r2SCAN meta-GGA gives a (11-20)-oriented surface of Ag4CuIn3 intermetallic (space group No. 156) (6.1 Å slab) a density of states within about 0.2 eV of the Fermi level of 0.377 states/eV per atom.
PET-OMAD-S (machine-learned potential) gives Hf2CuGa2 (space group P4/mbm) a bulk modulus of 120 GPa.
r2SCAN meta-GGA gives LaCu3Ni2 intermetallic (space group No. 191) a calculated band gap of 0.00 eV. In experiments on it, the band gap is 0 eV (Haucke compound, a metal, no gap).
DFT (PBEsol) gives a (001)-oriented surface of LuVO4 (lutetium orthovanadate) (space group No. 13) (5.1 Å slab) a mean distance to the nearest neighbour of 1.802 Å, a distance between the film's outermost nuclei of 4.459 Å and a shortest distance between two atoms of 1.688 Å.
rVV10 predicts that Nb2WSeS5 (space group No. 8) (remark: doubtful: the cell and its end members may not have kept one structure) has an energy of mixing from Nb2WSe6 and Nb2WS6 in the C2/m structure of 2.125 meV/atom.
GAM predicts that a Hg substitutional on Al (Hg_Al) (site 2 of 3) in In4Al3P3As4 (space group No. 8) (1 in every 9 substituted) (remark: doubtful: the moment doesn't fit the electron count, so bands are partly filled on this k-mesh) has a calculated widest gap near the Fermi level of 0.852 eV and a calculated gap between filled and empty levels of 0.000 eV.
HSE06+D3(BJ) gives a 2D form of hafnium vanadium tin selenide Hf2VSnSe8 (space group No. 10) (2 layers thick) (remark: not the ground state) a net moment of 0.08 μB/atom.
rev-vdW-DF2 gives a 2D form of tantalum molybdenum selenide TaMo4Se10 (space group No. 1) (2 layers thick) a calculated band gap of 0.00 eV.
WC predicts that a P substitutional on Te (P_Te) in ordered Mg0.25Hg0.75Te (space group No. 121) (1 in every 16 substituted) has a calculated gap between filled and empty levels of 0.000 eV.
DFT-LDA predicts that scheelite-type calcium molybdate(001) (space group No. 88) (11.3 Å slab) has an ionization energy of 7.66 eV.
HSE06 hybrid DFT gives Zn substituting for Au in Zr3Au2Al (space group Fd-3m) (1 in 8) a calculated gap between filled and empty levels of 0.000 eV.
HSE12s gives a (110)-oriented surface of Ir4Co intermetallic (space group No. 87) (8.4 Å slab) a net moment of 0.56 μB/atom.
optB88-vdW predicts that a (11-20)-oriented surface of CoAuIn3 intermetallic (space group No. 156) (9.0 Å slab) (remark: doubtful: it includes the strain energy of another functional's geometry) has a surface energy of 0.85 J/m2.
HSE06 hybrid DFT gives a (111)-oriented surface of PdIn2 intermetallic (space group No. 225) (7.3 Å slab) (remark: doubtful) a density of states within about 0.2 eV of the Fermi level of 0.392 states/eV per atom.
HSE06 hybrid DFT gives a Rh substitutional on Cu (Rh_Cu) in Au3Cu intermetallic (space group No. 221) (1 in every 8 substituted) a density of states within about 0.4 eV of the Fermi level of 0.270 states/eV per atom.
HSE06 hybrid DFT gives a neutral vacancy on the Sr sublattice (V_Sr) (site 1 of 2) in Sr2GeO4 (strontium orthogermanate) (space group No. 11) (28-atom simulation cell) a calculated widest gap near the Fermi level of 3.195 eV, a calculated gap between filled and empty levels of 1.495 eV, a net spin moment of the cell of 2 μB and a largest spin moment on one atom of 0.572 μB.